[HSE06 with independent particles, at long wavelengths] ZnBe₂Te₃ in Cc, #9: Δn(ω→0) (IPA on HSE06 bands) = 0.014, independent-particle refractive index n(λ → ∞) from the HSE06 band structure = 2.60
[HSE06 with independent particles, at long wavelengths] Ba2ThTiO6 in P4/mmm: Δn(ω→0) (IPA on HSE06 bands) = 0.006, independent-particle refractive index n(λ → ∞) from the HSE06 band structure = 2.05
[HSE06 with independent particles, at long wavelengths] kyawthuite (BiSbO4) in C2/c: Δn(ω→0) (IPA on HSE06 bands) = 0.068, independent-particle refractive index n(λ → ∞) from the HSE06 band structure = 2.11
[HSE06 with independent particles, at long wavelengths] Tl₂FeF₅ in P4/mmm, #123: Δn(ω→0) (IPA on HSE06 bands) = 0.004, independent-particle refractive index n(λ → ∞) from the HSE06 band structure = 1.69
[HSE06 with independent particles, at long wavelengths] Cu₆TaNbTe₈ in P4̄m2, #115: Δn(ω→0) (IPA on HSE06 bands) = 0.000, independent-particle refractive index n(λ → ∞) from the HSE06 band structure = 2.98
[HSE06 with independent particles, at long wavelengths] Cs2KMoCl6 in Fm-3m: Δn(ω→0) (IPA on HSE06 bands) = 0.001, independent-particle refractive index n(λ → ∞) from the HSE06 band structure = 1.68
[HSE06 with independent particles, at long wavelengths] Bi₂WO₆ in C2/m, #12: Δn(ω→0) (IPA on HSE06 bands) = 0.066, independent-particle refractive index n(λ → ∞) from the HSE06 band structure = 2.34
[HSE06 with independent particles, at long wavelengths] Al₄V₂O₉ in P3̄c1, #165: Δn(ω→0) (IPA on HSE06 bands) = 0.033, independent-particle refractive index n(λ → ∞) from the HSE06 band structure = 1.87
[HSE06 with independent particles, at long wavelengths] MgTeO₄ in P2/c, #13: Δn(ω→0) (IPA on HSE06 bands) = 0.066, independent-particle refractive index n(λ → ∞) from the HSE06 band structure = 1.85
[HSE06 with independent particles, at long wavelengths] RbNaCrO4 in P31c: Δn(ω→0) (IPA on HSE06 bands) = 0.008, independent-particle refractive index n(λ → ∞) from the HSE06 band structure = 1.73
[HSE06 with independent particles, at long wavelengths] Cu₂MgSiTe₄ in I4̄2m, #121: Δn(ω→0) (IPA on HSE06 bands) = 0.105, independent-particle refractive index n(λ → ∞) from the HSE06 band structure = 2.81
[HSE06 with independent particles, at long wavelengths] ilmenite-type ZnMnO₃: Δn(ω→0) (IPA on HSE06 bands) = 0.073, independent-particle refractive index n(λ → ∞) from the HSE06 band structure = 2.33
[HSE06 with independent particles, at long wavelengths] ErCu3S3 in R-3: Δn(ω→0) (IPA on HSE06 bands) = 0.097, independent-particle refractive index n(λ → ∞) from the HSE06 band structure = 2.67
[HSE06 with independent particles, at long wavelengths] double perovskite Cs₂NaMoCl₆ in Fm3̄m, #225: Δn(ω→0) (IPA on HSE06 bands) = 0.001, independent-particle refractive index n(λ → ∞) from the HSE06 band structure = 1.73
[HSE06 with independent particles, at long wavelengths] FePO4 in Cmcm: Δn(ω→0) (IPA on HSE06 bands) = 0.140, independent-particle refractive index n(λ → ∞) from the HSE06 band structure = 1.86 [experimental value: FePO4 (heterosite, Pnma): refractive index 1.86 (at 589 nm, least principal value, natural mineral, may contain Mn)]